With r2SCAN+rVV10, we obtain for chlorine-modified amorphous InGaZnO4 (bare starting surface, 1.7 substitutions/nm², each replacing one O with 2 Cl) (1.16 nm² supercell) (remark: one patch of a glass that a learned potential made) a number of cleaved back bonds in the supercell of 0.0. Calculations on the reaction [C4H9O3P]H* + HfCl4 → [C4H9O3P]HfCl3* + HCl at a full inhibitor layer of butylphosphonic acid (bound by BuPO3H2 + OH* → PC4H10O3* + H2O; 5.6 per nm²), less one molecule per cell, on Cu2O(100) with 5.6 bridging OH per nm² (a model of copper's native oxide) (1.43 nm² cell) with r2SCAN+rVV10 (remark: not checked against measurements; from a constrained structure, not a true saddle; the reference layer relaxed to a lower form) yield an ETS relative to the separated reactants of 0.92 eV and a ΔE‡ (from the adsorbed state) of 1.42 eV. With r2SCAN on r2SCAN+rVV10 geometries, we obtain for a free-standing (-111) film of 5 cation layers cut from monoclinic (P21/c) ZrO2 (with 5 H2O taken up on each face per 44 Å² cell) (remark: the same calculation in r2SCAN+rVV10 missed its lab check) an E_surf (mean of both faces, relative to the crystal and free H2O at 0 K) of -0.68 J/m2 and a mean H2O uptake energy per molecule, relative to the adsorbate-free film (negative if downhill) of -1.011 eV. Calculations on the gas-phase electron-impact dissociative ionization e + BBr3 → BBr2⁺ + Br + 2e with r2SCAN-D4//ωB97X-D3(BJ) (remark: not checked against measurements) yield a reaction threshold energy from thermochemistry at 0 K of 11.37 eV.